CaPt<sub>2</sub>AlSn (space group P4/nmm), [110] axis strained uniaxially by -1%; GGA-PBEsol; density of states N(E) averaged over approximately E<sub>F</sub> ± 0.2 eV: 0.543 states/eV per atom; E<sub>strained</sub> − E<sub>unstrained</sub>: 0.282 meV per atom; uniaxial tensile stress (negative in compression): -0.562 GPa
SrCoGaO<sub>6</sub> (space group P-31c); PBEsol+DMFT; highest long-lived on-site d-electron moment in the paramagnetic (PM) phase: 1.568 μB; largest instantaneous d-shell moment m<sub>inst</sub>: 2.207 μB
NbB12 (space group Fm-3m); PET-OMat-S (machine-learned potential); Voigt–Reuss–Hill shear modulus: 191.8 GPa; modulus of elasticity (Hill average): 451.9 GPa; stiffness matrix element C11: 400.5 GPa; stiffness matrix element C12: 150.5 GPa; stiffness matrix element C44: 255.7 GPa; isotropic Poisson ratio (VRH): 0.178
Y3ZrAs4 (space group Cmmm); rev-vdW-DF2; V/N: 23.3 A^3/atom
GeSn<sub>4</sub>S<sub>2</sub>Te<sub>3</sub> (space group I4/mmm); GGA-PBEsol; V/N: 27.1 A^3/atom
Zn<sub>3</sub>CdGa<sub>2</sub>N<sub>2</sub>O<sub>4</sub> (space group P1), [100] axis strained uniaxially by +0.75%; r²SCAN; m<sub>e</sub>*: 0.16 mₑ
α′-CoFe, +4.5% biaxial strain parallel to (110), zero out-of-plane strain; GGA-PBEsol; orbital magnetic moment of the most magnetic element: 0.061 μB; E<sub>strained</sub> − E<sub>unstrained</sub>: 62.02 meV per atom; half-trace of the in-plane stress tensor (compression negative): 18.22 GPa
Mg<sub>2</sub>AgO<sub>6</sub>I (space group R3); GGA-PBEsol (remark: doubtful: two programs disagree under PBEsol); formation energy per atom: -1.36 eV per atom